According to PET-OMAD-S (machine-learned potential), AgRhSe2 [R3m] has a formation enthalpy of -0.20 eV atom⁻¹.
According to PBEsol, monoclinic Y₄N₂Br₅Cl [Cm] has a formation enthalpy of -2.06 eV atom⁻¹.
According to r2SCAN, rhombohedral SnAs₂Te₄ [R3̄m] (remark: doubtful: it includes the strain energy of another functional's geometry) has a formation enthalpy of -0.05 eV atom⁻¹.
According to r2SCAN, orthorhombic AlLa₂Si [Pmc2₁] has a formation enthalpy of -0.65 eV atom⁻¹.
At the r2SCAN level, tetragonal NiTaGe₂ [P4/mmm] shows a formation enthalpy of 0.11 eV atom⁻¹.
According to optB88-vdW, tetragonal PtCo₂Ni [P4/mmm] has a formation enthalpy of -0.06 eV atom⁻¹.
According to PET-MAD-S 1.6 (machine-learned potential), rhombohedral PtFrF₆ [R3̄m] (remark: doubtful: it relaxed to a cell whose proportions differ from the given one's by over 8%) has a formation enthalpy of -1.99 eV atom⁻¹.
At the r2SCAN level, SnGeSi4 [P3m1] shows a formation enthalpy of 0.10 eV atom⁻¹.